Computed values

| formula | case | method | remark | result |
|---|---|---|---|---|
| low-cristobalite SiO2(101) with 4.9 single silanol groups per square nanometre | reaction O-H* + HfI4 → O-HfI3* + HI (first ligand exchange), 1.63 nm² surface cell | r2SCAN+rVV10 | this method missed its lab check on barriers; a lower path may exist | activation barrier (from the adsorbed state) 0.46 eV; transition-state energy (relative to the separated reactants) -0.59 eV; reverse barrier (from an intermediate) 0.34 eV; overall barrier (largest rise from any state to a later one, desorption included) 0.70 eV |
| H-covered Si(001)-2×1 | reaction GeH4(g) + H* → GeH3* + H2(g) (exchange with a surface group; the molecule's Ge atom gives one of its own H atoms to the leaving group, and takes the surface's) at a surface Si atom, 2.36 nm² cell | ωB97M-V//r2SCAN+rVV10 | not checked against measurements | activation barrier (from the adsorbed state) 2.27 eV; transition-state energy (relative to the separated reactants) 2.00 eV; reverse barrier (from the adsorbed products) 2.29 eV; overall barrier (largest rise from any state to a later one, desorption included) 2.27 eV |
| amorphous Si3N4 with surface densities of 4.3 NH2 and 4.3 NH per nm² | reaction [C4H10N]H* + RuO4 → [C4H10N]ORuO2(OH)* at a full inhibitor layer of butylamine (bound by BuNH2 → C4H11N*; 1.7 per nm²), less one molecule per cell,, 1.16 nm² supercell | r2SCAN+rVV10 | not checked against measurements; a higher saddle may lie on the way; a lower path may exist; an unconfirmed saddle; its edge-sharing tetrahedra may be unusually reactive; one patch of a glass that a learned potential made; the adsorbed precursor is ionized, so this holds only at about one per cell; the slab has a lower form | activation barrier (from the adsorbed state) 1.00 eV |
| Si(001)-(2×1):H with a single Ge atom directly beneath the reaction site | reaction Si3H8(g) + H* → SiH3* + Si2H6(g) (exchange with a surface group; the molecule's Si atom gives one of its own H atoms to the leaving group, and takes the surface's) at a surface Si atom, 2.36 nm² surface cell | r2SCAN+rVV10 | not checked against measurements; a higher saddle may lie on the way; a lower path may exist | activation barrier (from the adsorbed state) 1.90 eV; transition-state energy (relative to the separated reactants) 1.48 eV; reverse barrier (from the adsorbed products) 2.00 eV; overall barrier (largest rise from any state to a later one, desorption included) 1.90 eV |
| amorphous HfO2 film surface with an areal OH density of 6.7/nm² | reaction O-H* + Hf(NEtMe)4 → O-Hf(NEtMe)3* + HNEtMe (Hf(NEtMe)4 = tetrakis(ethylmethylamido)hafnium) at a full inhibitor layer of (dimethylamino)trimethylsilane (bound by SiMe3(NMe2) + H* → SiC3H9* + C2H7N; 2.5 per nm²), less one molecule per cell,, 1.19 nm² supercell | r2SCAN+rVV10 | not checked against measurements; crowded by its periodic images; one patch of a glass that a learned potential made; the top may be a constrained point on the way into the layer | activation barrier (from the adsorbed state) 0.53 eV |